monoclinic ordered Sn0.125Ge0.125Si0.75 (space group Pm), strained +0.75% in shear between [100] and [001]
functional: DFT-r2SCAN
remark: without LO-TO splitting
highest zone-center phonon frequency: 499 cm-1